First-principles data

1. ordered Mg0.4Cd0.6S0.8Te0.2 [R3m], neutral Cd-on-Mg antisite (CdMg) (next to 1 S and 3 Te), 40-atom cell, chemical potentials of the pure elements: SevenNet-l3i5 (machine-learned potential) formation energy 1.07 eV
2. FeIO6Rb [P312], neutral Ar in an interstitial position (Ar_i), 27-atom cell, chemical potentials of the pure elements: r²SCAN formation energy 1.21 eV
3. AuBa2IO2 [R-3m], neutral I-on-Au antisite (IAu), 24-atom cell, chemical potentials of the pure elements: vdW-DF3-opt1 formation energy -0.91 eV
4. C3Si2Zr [Pmm2], neutral C-on-Si antisite (CSi) (site 3 of 3), 24-atom cell, chemical potentials of the pure elements: HSE (remark: doubtful: it includes the strain energy of another functional's geometry) formation energy 5.43 eV
5. MoNi2Si2 [P4/mbm], neutral Ni-on-Mo antisite, 30-atom cell, from the pure elements: HSE (remark: doubtful: it includes the strain energy of another functional's geometry) formation energy 0.45 eV
6. AgAuPd2Sn4 [P2/m], neutral Au-on-Sn antisite (AuSn) (next to 1 Ag, 2 Au and 3 Pd), 32-atom cell, chemical potentials of the pure elements: PET-OMAD-S (machine-learned potential) formation energy 1.05 eV
7. stillwellite-type BO5PSr, neutral O vacancy (VO) (next to 1 P), 24-atom cell, chemical potentials of the pure elements: r²SCAN formation energy 4.64 eV
8. AlCr [Pnma], neutral Al-on-Cr antisite (AlCr) (next to 10 Al and 4 Cr), 32-atom supercell, Al-rich conditions: mBEEF (remark: doubtful: it includes the strain energy of another functional's geometry) formation energy 0.55 eV
9. AsGa4N3 [Pm], neutral N vacancy (VN) (site 3 of 3), 32-atom cell, chemical potentials of the pure elements: PET-OMAD-S (machine-learned potential) formation energy 1.68 eV
10. NiRu2W [P4/mmm], neutral N in an interstitial position (N_i), 32-atom cell, chemical potentials of the pure elements: optB86b-vdW (remark: doubtful: it includes the strain energy of another functional's geometry) formation energy 0.67 eV
11. K2O2Pd [Cmc2_1], neutral Li in an interstitial position (Li_i), 30-atom cell, chemical potentials of the pure elements: r²SCAN+D3(BJ) formation energy 1.04 eV
12. B4HfTa [P6/mmm], neutral Ta-on-Hf antisite (TaHf), 54-atom cell, chemical potentials of the pure elements: GAM (remark: doubtful: it includes the strain energy of another functional's geometry) formation energy 0.85 eV
13. LaZrN2 [R-3m], neutral C interstitial, 28-atom cell, from the pure elements: r²SCAN formation energy 3.16 eV
14. CsLiTlBi [R3m], neutral Bi interstitial, 32-atom cell, from the pure elements: r²SCAN formation energy 0.85 eV
15. O4SrTe [C2/c], neutral Sr-on-Te antisite (SrTe), 24-atom cell, chemical potentials of the pure elements: HSE (remark: doubtful: two programs disagree under PBEsol) formation energy 3.53 eV
16. AcCsSSe [R3m], neutral S-on-Se antisite (SSe), 28-atom cell, chemical potentials of the pure elements: MACE-MPA-0 (machine-learned potential) formation energy -0.14 eV
17. ordered Sc0.5In0.5N [Pmc2_1], neutral N vacancy (VN) (site 2 of 2), 32-atom cell, chemical potentials of the pure elements: r²SCAN formation energy 2.67 eV
18. Ca3Pt7Zn2 [C2/m], neutral Pt vacancy (VPt) (7-fold site), 36-atom cell, chemical potentials of the pure elements: r²SCAN formation energy 2.03 eV
19. Co3NiO8 [R-3m], neutral O vacancy (VO) (next to 2 Co and 1 Ni), 24-atom cell, chemical potentials of the pure elements: rVV10 formation energy 1.82 eV
20. Ba3CaO9Sn2 [P-3m1], neutral Ba vacancy (VBa) (site 2 of 2), 30-atom cell, chemical potentials of the pure elements: r²SCAN formation energy 10.36 eV
21. MoNb6Sn [Pm-3], neutral Nb-on-Mo antisite (NbMo), 32-atom cell, chemical potentials of the pure elements: GGA-PBEsol formation energy 0.07 eV
22. Br2CsTl [R-3m], neutral Cs vacancy (VCs), 28-atom cell, chemical potentials of the pure elements: r²SCAN+rVV10 (remark: doubtful: it includes the strain energy of another functional's geometry) formation energy 4.78 eV
23. LaAuSTe [Pbcm], neutral Te interstitial, 32-atom cell, from the pure elements: PET-OMat-S (machine-learned potential) formation energy 2.33 eV
24. AsB3N2 [P3m1], neutral native N interstitial (N_i), 48-atom cell, chemical potentials of the pure elements: r²SCAN formation energy 1.91 eV